Simulation summary

## AlTiSiN [P63mc]
r2SCAN meta-GGA results
heat of formation: -0.42 eV per atom

## Ca2PbBr6 [P-31m], (10-10) facet, 12.6 Å film
r2SCAN meta-GGA results
IP: 6.71 eV

## V3Mo3Al [P-1], (001) surface, 11.4 Å film
DFT (PBEsol) results
specific surface energy: 2.66 J/m2

## Hg13Bi2Se9Te6 [P1], far pair
DFT (PBEsol) results
remark: doubtful
pair interaction energy (negative = attractive): 0.093 eV

## YZr3Al8 [P3m1], substitutional titanium on the zirconium site (next to 12 Al, 3 Y and 1 Zr), 11.1% Ti
TPSS results
DOS near E_F (about ±0.4 eV): 0.437 states/eV per atom

## RhCoHgAl [F-43m]
SOGGA results
net spin moment: 0.05 Bohr magnetons per atom

## Pt9AuCu2 [P4/mmm], neutral Pt vacancy (site 2 of 4), 48-atom cell, from the pure elements
SOGGA results
remark: doubtful: it includes the strain energy of another functional's geometry
defect formation energy: 2.16 eV

## Cd2HgZn2S5 [Cm], (010) facet, 7.9 Å film
DFT-LDA results
remark: doubtful: it includes the strain energy of another functional's geometry
specific surface energy: 0.49 J/m2

## Co6BSi2 [P-62m], neutral B interstitial, 27-atom cell, from the pure elements
DFT (PBEsol) results
defect formation energy: 1.37 eV

## Y5GeTe4 [I4/m]
r²SCAN+rVV10 results
DOS near E_F (about ±0.2 eV): 0.491 states/eV per atom

## Hf3ZnO [Cmcm], (110) facet, 9.6 Å film
r²SCAN+D3(BJ)-ATM results
specific surface energy: 2.28 J/m2

## Nb4N5 [I4/m], In substituting for Nb, 1 in 16
HSE06 hybrid DFT results
energy of substitution: 4.68 eV